First-principles data

Compound; Symmetry; Functional; ΔE_ads(CO) with the XC functional of this run [eV]
(101)-oriented tetragonal Br5InSn2 surface; I4/mcm; r2SCAN+rVV10; -0.28